Simulation summary

DFT (r2SCAN) run on CaTaF7 [P21/m] finished: energy separation ΔE to the next valence band = 0.07 eV
r2SCAN+rVV10 run on K2AgGeBr5 [Cmc21] finished: energy separation ΔE to the next valence band = 0.08 eV
DFT (r2SCAN) run on Cd(SH)Cl [Pmn21] finished: energy separation ΔE to the next valence band = 0.40 eV
r2SCAN+rVV10 run on C15H15FN2OS [Cc, No. 9] finished: energy separation ΔE to the next valence band = 0.21 eV
DFT (r2SCAN) run on CsRhF4 [P-1, No. 2] finished: energy separation ΔE to the next valence band = 0.01 eV
r2SCAN+rVV10 run on Na2Ca3CeSe6 [C2/m, No. 12] finished: energy separation ΔE to the next valence band = 0.00 eV
DFT (r2SCAN) run on SnB5O7F3 [Cmc21, No. 36] finished: energy separation ΔE to the next valence band = 0.11 eV
r2SCAN+rVV10 run on MgSnAsP [I212121, No. 24] finished: energy separation ΔE to the next valence band = 0.01 eV
r2SCAN+rVV10 run on Rb3KAu6S5 [P31m, No. 157] finished: energy separation ΔE to the next valence band = 0.00 eV
DFT (r2SCAN) run on Ho(SeO3)Cl [Pnma] finished: energy separation ΔE to the next valence band = 0.00 eV
r2SCAN+rVV10 run on Tl3Pm2ErTe6 [C2/m, No. 12] finished: energy separation ΔE to the next valence band = 0.90 eV
r2SCAN+rVV10 run on C12H12F12 [P-1, No. 2] finished: energy separation ΔE to the next valence band = 0.09 eV